1. GeSi5C6 (space group P3m1), -1.5% uniaxial strain along [11-20]: HSE06@PBE calculated lowest direct bandgap 4.079 eV
2. orthorhombic ScCuSiO4 (space group I212121, orthorhombic), at a pressure of 3 GPa: TPSS calculated lowest direct bandgap 1.512 eV
3. orthorhombic SnO (space group Pmn21, orthorhombic): SCAN calculated lowest direct bandgap 2.367 eV; vs experimental value: SnO (P4/nmm): smallest direct gap 2.27 eV
4. trigonal GaIn3Se3S (space group P3m1, trigonal), at a pressure of 8 GPa: WC calculated lowest direct bandgap 0.769 eV